{"compound": "[La(NH₃)(H₂O)₇]3+ (solvent: water)", "system": "singlet, square-antiprismatic coordination", "method": "B3LYP-D4/C-PCM with 12 explicit outer waters", "mean bond length from La to ammonia [Å]": 2.703, "mean bond length from La to water [Å]": 2.638, "number of hydrogen bonds donated to the outer waters": 15, "number of hydrogen bonds accepted from the outer waters": 4}